First-principles data

1. MnCo3B2 (No. 42), (110) surface, 7.2-Å-thick slab: HSE06 net spin moment 1.33 μ_B/atom
2. ilmenite CdSnO3, neutral Sn_{Cd} defect, supercell size: 40 atoms, reference: pure elements: PBEsol formation energy 0.27 eV
3. In3GaN2As2 (No. 8), neutral V_{In} defect (next to 1 N), 48-atom host supercell: r2SCAN50 largest on-site spin moment 0.359 μ_B
4. Cs2PbCl2At2 (No. 139), neutral V_{Cs} defect, 35-atom host supercell: PBEsol (remark: doubtful) net μ_spin per cell 0.455 μ_B, largest on-site spin moment 0.051 μ_B
5. RhCoRu2Ni2 (No. 8): HSEsol mean density of states in a window of roughly ±0.4 eV centred on EF 0.540 states/eV per atom, spin polarization P close to the Fermi level 2.29 %, largest on-site spin moment 2.261 μ_B
6. HfNAt (No. 59), ultrathin sheet, 1 monolayer: r2SCAN+D3(BJ) CBM effective mass 0.27 m_0
7. FeCoPt2 (I4/mmm), (100) surface, 5.7 Å film: PBEsol net spin moment 1.50 μ_B/atom
8. AgCuZn2 (No. 119), (100) surface, 5.6-Å-thick slab: HSE06 (remark: doubtful: it includes the strain energy of another functional's geometry) E_surf 1.09 J/m2